{"compound": "IGZO", "space_group": "P2/m, monoclinic", "system": "Fᵢ, with its cations ordered, in its lowest form at each charge", "method": "r²SCAN", "remark": "the same atoms are lower as another defect; the supercell may bias an open shell's anisotropy; not checked against measurements", "lowest eigenvalue of the elastic dipole tensor in charge state +1, with the Fermi level at the VBM (positive for lattice expansion) [eV]": 8.0, "P_2 (principal elastic dipole components ordered P_1 ≤ P_2 ≤ P_3, positive = expansive), q = +1, E_F = E_VBM [eV]": 13.3, "largest elastic dipole eigenvalue at charge +1, Fermi energy at the valence-band maximum (positive if the lattice expands) [eV]": 14.1}
{"compound": "a-HfO₂ (6.7 OH/nm²)", "system": "reaction Hf(NMe2)4 → HfC8H24N4(H)* (in which the surface's O-H bond parts, with what it took from the surface in brackets; Hf(NMe2)4 = tetrakis(dimethylamido)hafnium) at a full inhibitor layer of methanesulfonic acid (bound by MeSO3H + OH* → CH3SO3* + H2O; 4.2 per nm²), 1.19 nm² cell", "method": "rev-vdW-DF2//r2SCAN+rVV10", "remark": "not checked against measurements; a product has no bond to the surface, and might desorb; one patch of a glass that a learned potential made; other bonds change too", "ΔE_rxn (separated reactants → adsorbed products) [eV]": -0.48}
{"compound": "CO adsorbed on the clean MgO(100) surface", "system": "coverage 0.71 per nm², intact", "method": "HSE06-D3//r2SCAN+rVV10", "adsorption energy, defined as E(adsorbate/surface) − E(surface) − E(free adsorbate) [eV]": -0.32}
{"compound": "the reaction MoI2* → MoI* + I* on Si-terminated hexagonal MoSi2(10-11)", "method": "harmonic transition-state theory on optB88-vdW//rev-vdW-DF2", "remark": "the same calculation in rev-vdW-DF2 missed its lab check on barriers; the surface itself rearranges", "log10(k_f/s⁻¹) at 200 °C": 9.6, "log10(k_f/s⁻¹) at 300 °C": 10.0, "log10(k_f/s⁻¹) at 400 °C": 10.4, "lg(k_rev/s⁻¹) at 300 °C, site-normalised, unit coverages": 8.1}
{"compound": "In-Ga-O in the amorphous phase (In:Ga at. ratio 3:1)", "system": "O atom (bonded to 2 In and 1 Ga; 3.54 Å from the defect) at interstitial H (charge -1; as a hydroxyl; nearest metals In at 2.7 Å, In at 2.7 Å, In at 2.7 Å, Ga at 2.8 Å and In at 3.2 Å)", "method": "r²SCAN", "remark": "such values missed their lab check; a learned potential made the glass; metals trap two of the electrons, and in HSE06 such forms are almost never as stable as charge +1; includes a lasting rearrangement of the glass", "¹⁷O quadrupolar coupling constant C_Q [MHz]": 5.23, "η (EFG)": 0.40}
{"compound": "Cl transfer from adsorbed cyclo[C(CH₃)(SiCl₃)CHCHCHCH] to the Si-terminated PtSi(011) surface (indexed with b < a < c) to form adsorbed cyclo[C(CH₃)(SiCl₂)CHCHCHCH]", "method": "rev-vdW-DF2", "stretched Si-Cl bond length in the TS geometry (bond breaking) [Å]": 2.85, "imaginary frequency of the transition state (magnitude, rigid slab) [cm^-1]": 105, "Q_ads^TS (Bader, net) [e]": -1.55, "change in forward activation energy on including zero-point energy [eV]": -0.05}
{"compound": "α-cristobalite SiO₂(101) with 4.9 Q³ silanols/nm²", "system": "C atom (in C2H7AlN; bonded to 2 H, C and Al) of the adsorbed product of the step O-AlEt2* + NH3 → O-AlEt(NH2)* + C2H6 (earlier: AlEt3 monomer binds at O-H and loses Et as C2H6), coverage 0.61 per nm²", "method": "HSE06 ΔSCF on r2SCAN+rVV10 geometries", "remark": "its lab check passed, but had no case like this; the product may have lower forms", "E_B(C 1s) (adsorbate-free surface E_vac = 0, calibrated to one experimental line) [eV]": 289.04}
{"compound": "bare Mo(110)", "system": "reaction FC6H4NH2 → C6H5FN* + H* (by N-H scission), 1.12 nm² cell, gas at 10 Pa", "method": "transition-state theory on r2SCAN+rVV10", "remark": "this method missed its lab check on sticking probabilities", "log10 of net reaction events per site per second at 150 °C, disregarding competing reactions": 4.2, "log10 of net reaction events per site per second at 250 °C, disregarding competing reactions": 4.3, "log10 of net reaction events per site per second at 350 °C, disregarding competing reactions": 4.3, "log10 of net reaction events per site per second at 450 °C, disregarding competing reactions": 4.3}
{"compound": "bare Cu(111)", "system": "ordered monolayer of the phosphonic acid C4H11O3P (R-PO(OH)2 → RPO3* + H2, R = butyl), 3.64 molecules per nm², 1 per cell", "method": "r2SCAN+rVV10 on rev-vdW-DF2 geometries", "remark": "this kind of calculation missed its lab check; such changes were mostly too negative", "work function difference (coated minus uncoated) [eV]": -0.73}
{"compound": "Au-for-Ta substitution in amorphous Ta₂N", "system": "mean over sites", "method": "PBEsol on r2SCAN geometries", "remark": "not checked against measurements; a learned potential made the glass", "E_f of the substitutional defect relative to bulk Au and bulk Ta [eV]": 2.28}
{"compound": "Ta-doped 2H-MoS₂ (P63/mmc) with 4.17% of Mo sites substituted (7.7×10²⁰ cm⁻³)", "system": "bulk layered crystal, periodic array of neutral dopants, at the undoped r2SCAN+rVV10 lattice, site symmetry -6m2", "method": "r2SCAN+rVV10", "remark": "not checked against measurements", "⟨d_NN⟩ around Ta [Å]": 2.438, "shift of Ta away from its nominal lattice site [Å]": 0.00, "⟨d_NN⟩ of the replaced atom in the pure host [Å]": 2.405}
{"compound": "an N vacancy near the interface of Si3N4 on Si(001)", "system": "0.1 Å into the Si from interface 1, at a site bonded to 3 Si", "method": "HSE", "remark": "one site in one model; this method missed its lab check", "A_iso(29Si) of the atom with the highest spin population, q = 0 [MHz]": -227.0}